Task: estimate the PBEsol0 result for Ni2GeO4 in Fd-3m (+0.75% biaxial strain in the (001) plane).
Answer: computed band gap 4.33 eV

Task: estimate the PBEsol result for SnGe in I-4m2.
Answer: lattice parameter a 5.426 Å, unit-cell parameter c 3.058 Å, mass density 7.058 g/cc, mean nearest-neighbour distance 2.819 Å and shortest interatomic distance involving Sn 2.819 Å

Task: estimate the PET-MAD-S 1.6+D3(BJ) (machine-learned potential) result for Ge3 Ru4 Sn1 in R3.
Answer: bulk modulus B_0 156 GPa

Task: estimate the r2SCAN result for HfMoCN in R3m.
Answer: mass density 11.24 g/cc, mean nearest-neighbour distance 2.193 Å, lattice parameter a 3.152 Å, unit-cell parameter c 15.47 Å and average of the 6 shortest interatomic distances from the Hf site 2.233 Å

Q: What does PBEsol0 give for SrCu2Al2O6 in I4/mcm?
A: The computed band gap is 1.27 eV.

Task: estimate the PBE result for a 2D form of As2Te3 (arsenic tritelluride).
Answer: computed minimum direct band gap 0.885 eV

Q: What does CHGNet 0.3.0+D3(BJ) (machine-learned potential) give for In5 N8 Sc3 in Cmm2 (biaxial ε_∥ = -0.75%, (010) plane)?
A: The E_strained − E_unstrained is 0.640 meV/atom and the direction-averaged in-plane stress σ_ip (positive for tension) is -0.832 GPa.

Task: estimate the PBEsol result for As1 Ga2 P1 in Pmn21.
Answer: polycrystalline P-wave velocity 5.436 km s⁻¹, transverse wave speed c_T in a polycrystalline solid 3.173 km s⁻¹ and θ_D from elastic constants 377.9 K

Q: What does PBE give for ScCuS2 in P3m1?
A: The heat of formation is -1.30 eV per atom.

Task: estimate the PBEsol result for Ga1 N3 Sc1 Y1 in P3m1.
Answer: computed band gap 0.71 eV

Task: estimate the PBE result for As1 In2 P1 in R3m (keeping the In2PSb lattice).
Answer: mean nearest-neighbour distance 2.705 Å and average of the 4 shortest interatomic distances from the As site 2.756 Å

Task: estimate the PBE result for Re1 Se4 W1 in P-6m2 (remark: doubtful: it includes the strain energy of another functional's geometry).
Answer: heat of formation -0.29 eV per atom

Q: What does vdW-DF-cx give for As6 Sb1 Sn5 in Cm (+1% biaxial strain in (100), no Poisson relaxation) (remark: doubtful: it includes the strain energy of another functional's geometry)?
A: The E_strained − E_unstrained is 8.532 meV/atom.

Q: What does GFN1-xTB (tight binding) give for As1 In3 P2 in P3m1 (remark: without LO-TO splitting)?
A: The highest Γ-point phonon frequency is 337 cm-1.

Task: estimate the PBE+D3(BJ) result for Au1 S2 Tl1 in P3m1.
Answer: mean atomic volume 25.3 Å³/atom

Task: estimate the r2SCAN result for C2 Co3 Cu3 Mg2 in P-4m2 (at p = 7.5 GPa).
Answer: DOS within ~0.2 eV of E_F 0.524 states/eV per atom

Task: estimate the PBEsol result for Li2NbBiO6 in R-3 (-3% biaxial strain in the (11-20) plane) (remark: without LO-TO splitting).
Answer: highest Γ-point phonon frequency 784 cm-1

Q: What does vdW-DF give for anatase hafnia in I41/amd (biaxial ε_∥ = +1%, (001) plane)?
A: The harmonic mean of the directional hole effective masses is 1.808 mₑ, the E_strained − E_unstrained is 2.607 meV/atom and the direction-averaged in-plane stress σ_ip (positive for tension) is 2.814 GPa.

Task: estimate the GW (G₀W₀@PBE) result for galena (lead(II) sulfide) in Fm-3m (+2.25% biaxial strain in (001), no Poisson relaxation).
Answer: computed minimum direct band gap 0.935 eV
In the lab, unstrained PbS (rocksalt, Fm-3m) shows a smallest direct gap of 0.41 eV (300 K).

Q: What does PBE give for Al5 Cu3 Pt2 in P4/mmm (biaxial ε_∥ = -1.5%, (001) plane)?
A: The lattice parameter a is 3.096 Å, the unit-cell parameter c is 14.46 Å, the mass density is 8.576 g/cc, the mean nearest-neighbour distance is 2.610 Å, the shortest Pt nearest-neighbour distance is 2.636 Å and the largest Pt–ligand distance in the first coordination shell is 3.096 Å.

Q: What does PBEsol give for Ge1 O8 Si3 in C2/m?
A: The shortest Ge nearest-neighbour distance is 1.861 Å and the largest Ge–ligand distance in the first coordination shell is 1.898 Å.

Q: What does PBEsol give for Cd1 Se3 Te1 Zn3 in Cm ([010] axis strained by -3.6%, remaining dimensions unchanged)?
A: The mean nearest-neighbour distance is 2.472 Å, the shortest Se nearest-neighbour distance is 2.429 Å and the largest Se–ligand distance in the first coordination shell is 2.582 Å.

Q: What does PET-OMat-S (machine-learned potential) give for Co1 Cu4 Ni2 Pt1 in P4mm?
A: The shear modulus (VRH average) is 41.37 GPa, the Hill Young's modulus E_H is 115.0 GPa, the C11 is 179.6 GPa, the C12 is 174.4 GPa, the C13 is 170.5 GPa and the C33 is 183.0 GPa.

Task: estimate the PBEsol result for Zn7S5Se2 in I-4m2.
Answer: mean atomic volume 20.0 Å³/atom